Calculated properties

[HSEsol] Zr4CuGa [P4/mcc], (101) surface, 4.1 Å film: work function = 3.61 eV
[DD-RSH-CAM] K2CdGeO4 [I-4]: computed max. energy gap near E_F = 6.098 eV, computed E_gap (HOMO-LUMO) = 6.098 eV
[r²SCAN] tetragonal NbMo [P4/nmm, No. 129]: near-Fermi-level density of states (DOS, window half-width ≈ 0.2 eV) = 0.603 states/eV per atom
[r²SCAN] chalcopyrite ZnGeP2 [I-42d], Bi substituting for Ge, 1 in 16 (remark: doubtful): substitutional energy = 2.13 eV
[PBEsol] tetragonal Y5AuCu4 [P4/mmm, No. 123]: volume = 20.6 Å^3/atom
[PBEsol+U] monoclinic ordered In0.75Al0.25As [Pm, No. 6], germanium incorporated on the aluminum sublattice (site 1 of 2), 1 in 4: computed E_gap (HOMO-LUMO) = 0.000 eV
[HSE12s] Ti6C2N [P42/mnm], (100) surface, 9.9 Å film: work function = 3.04 eV
[r²SCAN] cubic TiPdZnAl(110) surface [F-43m, No. 216], 10.9 Å film: nearest-neighbor distance averaged over all atoms = 2.592 Å, film thickness t from the outermost nuclear positions = 9.663 Å, shortest nearest-neighbor distance = 2.492 Å
[SOGGA] rhombohedral ordered Ga0.875Al0.125P0.25As0.75 [R3m, No. 160]: computed max. energy gap near E_F = 0.786 eV, computed E_gap (HOMO-LUMO) = 0.786 eV
[PBEsol] orthorhombic ZrNiInSe3 [Cmcm, No. 63], neutral zirconium vacancy, 36-atom cell: near-Fermi-level density of states (DOS, window half-width ≈ 0.4 eV) = 0.585 states/eV per atom
[r²SCAN] Cd3Zn2S2Te3 [Imm2]: m_e* = 0.11 mₑ
[r²SCAN] rock-salt magnesium selenide, tellurium incorporated on the magnesium sublattice, 1 in 27 (remark: doubtful): computed max. energy gap near E_F = 1.062 eV; vs observed: undoped MgSe (zincblende, F-43m): band gap 4.0 eV
[MACE-MPA-0 (machine-learned potential)] cubic titanium orthosilicate (TiSiO4) [F-43m, No. 216], neutral silicon-on-titanium antisite, 24-atom cell, from the pure elements: ΔE_f = 1.07 eV
[BEEF-vdW] monoclinic Ta2PdSe6 [C2/m, No. 12], niobium incorporated on the tantalum sublattice, 1 in 6: substitutional energy = -0.12 eV
[r²SCAN] tetragonal MnCoPd2Ni8 [I4mm, No. 107]: volume = 11.6 Å^3/atom
[HSE06] rhombohedral In3Bi3Se8 [R-3m, No. 166], tellurium incorporated on the bismuth sublattice, 1 in 6: near-Fermi-level density of states (DOS, window half-width ≈ 0.4 eV) = 0.195 states/eV per atom
[HISS] orthorhombic Cs2PdSb2(010) surface [Cmcm, No. 63], 7.5 Å film: ionization potential = 2.67 eV
[HSE06] cubic ZrRuFeSn [F-43m, No. 216]: computed max. energy gap near E_F = 1.274 eV, computed E_gap (HOMO-LUMO) = 1.274 eV
[r²SCAN+rVV10] monoclinic ordered InSe0.75S0.25 [Pm, No. 6] (remark: doubtful: it includes the strain energy of another functional's geometry): formation enthalpy = -0.67 eV/atom
[HISS+SOC] monoclinic Pb2PdCl6(001) surface [P2_1/c, No. 14], 4.0 Å film: computed bandgap energy = 3.81 eV
[HSE12s] zinc indium sulfide (ZnIn2S4), 2D form (remark: doubtful): computed max. energy gap near E_F = 0.325 eV
[r²SCAN] trigonal ordered Mg0.125Zn0.875S0.625Se0.375 [P3m1, No. 156], neutral zinc vacancy (site 3 of 7), 48-atom cell: average outward relaxation of the first-neighbor shell around the defect = -0.025 Å, maximum host-atom displacement = 0.261 Å
[PBEsol] orthorhombic YRhPt [Imma, No. 74], neutral platinum vacancy, 36-atom cell, from the pure elements (remark: doubtful: it relaxed to a cell whose proportions differ from the given one's by over 8%): ΔE_f = 3.03 eV
[HSE06] monoclinic W2Nb2VCr3C6 [Pm, No. 6] (remark: doubtful: the cell and its end members may not have kept one structure): alloy formation enthalpy from the R3m parent compounds WNbV2C3 and WNbCr2C3 = 121.3 meV/atom